Calculated properties

α-cristobalite SiO₂(101) surface with 4.9 single silanol groups/nm², reaction O-B(OEt)2* + H2O → O-B(OH)(OEt)* + EtOH (co-reactant's ligand exchange; following O-H* + B(OEt)3 → O-B(OEt)2* + EtOH; the grafted B is bonded to one O of the surface), simulation cell of area 1.63 nm² by transition-state theory on HSE06-D3(BJ)//r²SCAN+rVV10 with a CCSD(T) cluster correction (remark: r2SCAN+rVV10 missed its lab check on barriers; the products lie above the transition state) -> log10(k/s⁻¹) from the adsorbed state at 300 °C 5.0, log10(k/s⁻¹) from the adsorbed state at 400 °C 6.0